## NbCu₃ (Pmmn, #59)
r2SCAN results
mean Bader basin volume (Nb): 13.7 Å³
mean Bader basin volume (Cu): 12.9 Å³

## K3Y2PuSe6 (C2/m)
r2SCAN+rVV10 results
mean Bader basin volume (K): 21.3 Å³
mean Bader basin volume (Y): 15.4 Å³
mean Bader basin volume (Pu): 21.6 Å³
mean Bader basin volume (Se): 38.7 Å³

## C20H14Cl2N2 (P-1)
r2SCAN+rVV10 results
mean Bader basin volume (C): 10.5 Å³
mean Bader basin volume (H): 6.7 Å³
mean Bader basin volume (N): 13.7 Å³
mean Bader basin volume (Cl): 30.2 Å³

## Sc₂Zr₄Al₃N₃ (C2/c, #15)
r2SCAN results
mean Bader basin volume (Sc): 10.7 Å³
mean Bader basin volume (Zr): 14.8 Å³
mean Bader basin volume (Al): 25.7 Å³
mean Bader basin volume (N): 12.9 Å³

## CsRbCdCl₄ (I4mm, #107)
r2SCAN+rVV10 results
mean Bader basin volume (Cs): 37.7 Å³
mean Bader basin volume (Rb): 29.6 Å³
mean Bader basin volume (Cd): 15.2 Å³
mean Bader basin volume (Cl): 33.0 Å³

## TiPt2Au (P4/mmm)
r2SCAN results
mean Bader basin volume (Ti): 9.0 Å³
mean Bader basin volume (Pt): 18.9 Å³
mean Bader basin volume (Au): 17.1 Å³

## RhPdAuBi (F-43m)
r2SCAN results
mean Bader basin volume (Rh): 16.8 Å³
mean Bader basin volume (Pd): 16.3 Å³
mean Bader basin volume (Au): 18.8 Å³
mean Bader basin volume (Bi): 19.0 Å³

## K₂U₂MoO₁₀ (P2₁/c, #14)
r2SCAN results
mean Bader basin volume (K): 20.9 Å³
mean Bader basin volume (U): 14.5 Å³
mean Bader basin volume (Mo): 10.9 Å³
mean Bader basin volume (O): 16.9 Å³